| Formula | Space group | Case | Functional | Remark | Surface energy σ [J m⁻²] |
|---|---|---|---|---|---|
| MoRuGe4 | P21/m | (010) surface, 7.0 Å film | rev-vdW-DF2 | doubtful: it includes the strain energy of another functional's geometry | 1.5 |
| aluminum phosphide AlP<sub>3</sub> | No. 166 | (11-20) surface plane, 10.6-Å-thick slab | PBEsol | - | 0.9 |
| zirconium vanadium antimonide ZrVSb | No. 139 | (0 0 1) surface plane, 14.3-Å-thick slab | HSE06 | doubtful: it includes the strain energy of another functional's geometry | 1.1 |
| intermetallic MgSc<sub>2</sub>Au<sub>2</sub>(1 0 0) surface | No. 127 | 15.3-Å-thick slab | PET-OMat-S (machine-learned potential) | - | 1.3 |
| intermetallic Sc<sub>4</sub>TiIr<sub>5</sub>(1 1 0) surface | No. 123 | 4.4-Å-thick slab | r2SCAN | - | 1.9 |
| cobalt tin fluoride CoSnF<sub>6</sub> | No. 148 | (10-10) surface plane, 4.5-Å-thick slab | PBEsol | - | 0.5 |
| intermetallic W<sub>7</sub>Ni<sub>6</sub>(10-11) surface | No. 166 | 8.1-Å-thick slab | PET-OMat-S (machine-learned potential) | - | 3.0 |
| intermetallic Mg<sub>3</sub>Y<sub>2</sub>(1 1 0) surface | No. 123 | 7.9-Å-thick slab | r2SCAN+D3(BJ)-ATM | doubtful: it includes the strain energy of another functional's geometry | 1.1 |
| intermetallic Ir<sub>7</sub>Rh<sub>3</sub>(0 1 0) surface | No. 12 | 3.8-Å-thick slab | HSE03 | doubtful: it includes the strain energy of another functional's geometry | 3.1 |
| Co4Al5Si | C2/m | (010) surface, 5.9 Å film | PBEsol | - | 2.0 |
| calcium bismuth oxide CaBi<sub>2</sub>O<sub>4</sub> | No. 43 | (0 1 0) surface plane, 8.9-Å-thick slab | LDA | - | 0.6 |
| W3Cr | Fm-3m | (110) surface, 6.5 Å film | SCAN+rVV10 | doubtful: it includes the strain energy of another functional's geometry | 3.8 |
| BiCsSTe(11-20) surface | No. 160 | 8.7-Å-thick slab | PBEsol | - | 0.3 |
| intermetallic Nb<sub>2</sub>VAu<sub>2</sub>(0 0 1) surface | No. 139 | 7.6-Å-thick slab | PBEsol | - | 1.7 |
| intermetallic LaPd<sub>5</sub>Ag<sub>2</sub>(1 0 0) surface | No. 139 | 4.2-Å-thick slab | MACE-MPA-0 (machine-learned potential) | - | 1.0 |
| Al<sub>2</sub>In<sub>3</sub>AsSb<sub>4</sub>(1 0 0) surface | No. 5 | 5.0-Å-thick slab | PBEsol | - | 0.7 |
| intermetallic Ti<sub>3</sub>Ir(0 1 0) surface | No. 71 | 8.8-Å-thick slab | HSE06 | doubtful: it includes the strain energy of another functional's geometry | 2.3 |
| intermetallic Ta<sub>5</sub>W<sub>4</sub>Pt(1 0 1) surface | No. 123 | 12.7-Å-thick slab | r2SCAN | - | 3.4 |
| intermetallic PdNiSn<sub>2</sub>(10-10) surface | No. 164 | 13.9-Å-thick slab | r2SCAN | - | 1.1 |
| intermetallic V<sub>5</sub>RhPt<sub>4</sub>(1 1 0) surface | No. 123 | 3.8-Å-thick slab | HSE06 | doubtful: it includes the strain energy of another functional's geometry | 2.7 |
| half-Heusler BiPdGd(1 1 0) surface | - | 4.7-Å-thick slab | HSE06 | doubtful: it includes the strain energy of another functional's geometry | 1.0 |
| molybdenum cobalt nickel silicide Mo<sub>3</sub>Co<sub>2</sub>NiSi<sub>3</sub> | No. 156 | (11-20) surface plane, 5.7-Å-thick slab | r2SCAN | - | 2.1 |
| intermetallic Sr<sub>2</sub>InSn(1 0 0) surface | No. 11 | 18.7-Å-thick slab | r2SCAN+SOC | doubtful: it includes the strain energy of another functional's geometry | 0.7 |
| intermetallic HfCu<sub>2</sub>In(1 1 0) surface | No. 225 | 6.7-Å-thick slab | BEEF-vdW | doubtful: it includes the strain energy of another functional's geometry | 1.4 |
| intermetallic TiBi<sub>2</sub>(0 1 0) surface | No. 70 | 10.1-Å-thick slab | HSE06 | doubtful: it includes the strain energy of another functional's geometry | 0.8 |
| BaSbAs(0 1 0) surface | No. 11 | 4.3-Å-thick slab | PBEsol | - | 0.5 |
| MgPtPd4 | Cmmm | (010) surface, 5.8 Å film | PBEsol | - | 1.8 |
| GaMgNO(1 0 0) surface | No. 29 | 5.6-Å-thick slab | r2SCAN | - | 1.6 |
| cesium potassium bromide CsK<sub>2</sub>Br<sub>3</sub> | No. 71 | (0 1 0) surface plane, 10.3-Å-thick slab | PBEsol+D3(BJ) | doubtful: it includes the strain energy of another functional's geometry | 0.2 |
| U<sub>2</sub>SbN<sub>2</sub>(1 0 1) surface | No. 139 | 7.3-Å-thick slab | HISS | doubtful: it includes the strain energy of another functional's geometry | 1.0 |
| Al<sub>2</sub>PSb(1 1 0) surface | No. 26 | 10.6-Å-thick slab | SCAN+rVV10 | doubtful: it includes the strain energy of another functional's geometry | 0.8 |
| RuNiLaBaO<sub>6</sub>(1 0 0) surface | No. 82 | 8.3-Å-thick slab | PET-OMat-S (machine-learned potential) | - | 0.9 |